Simulation summary

| Crystal | Symmetry | Case | Theory | Remark | Result |
|---|---|---|---|---|---|
| GaN (gallium nitride) | - | nickel dopant on a gallium site, charge -1, 2 unpaired electrons, no free-carrier scattering, averaged over directions | HSE06 (partly with r2SCAN force constants) + T-matrix and Boltzmann transport | the same calculation in r2SCAN missed its lab check on dopants that give free carriers; the defect's scattering is probably a little low; leaves out scattering by the defect's spin or reorientation; from a small supercell, whose images affect the defect strongly | kL (300 K, defect conc. 1e17 cm⁻³) 238 W/m·K; phonon thermal conductivity at 300 K and a defect density of 1 × 10¹⁸ cm⁻³ 235 W/m·K; κL at 300 K with 1 × 10¹⁹ defects/cm³ 212 W/m·K; lattice thermal conductivity at 300 K for a defect concentration of 1 × 10²⁰ cm⁻³ 130 W/m·K; phononic thermal conductivity at 300 K with 1 × 10²¹ defects per cubic centimetre 45.0 W/m·K |
| ZnInGaO4 (indium gallium zinc oxide) | R3m, no. 160 | yttrium dopant on an indium site, ordered model, neutral, 1e20 defects/cm³ | PBEsol (partly with r2SCAN force constants) + T-matrix and Boltzmann transport | the same calculation in r2SCAN missed its lab check; the real, disordered material conducts heat much less well | κph(300 K) along c 16.4 W/m·K |
| 3C-silicon carbide | - | indium dopant on a carbon site, charge +1, 2 unpaired electrons, no free-carrier scattering | PBEsol (partly with r2SCAN force constants) + T-matrix and Boltzmann transport | the same calculation in r2SCAN missed its lab check on dopants that give free carriers; the defect's scattering is probably a little low; leaves out scattering by the defect's spin or reorientation; may not be converged in the phonon mesh; rough, as its electronic state depends on the k-points | kL (300 K, defect conc. 1e17 cm⁻³) 478 W/m·K; phonon thermal conductivity at 300 K and a defect density of 1 × 10¹⁸ cm⁻³ 449 W/m·K; κL at 300 K with 1 × 10¹⁹ defects/cm³ 321 W/m·K; lattice thermal conductivity at 300 K for a defect concentration of 1 × 10²⁰ cm⁻³ 130 W/m·K |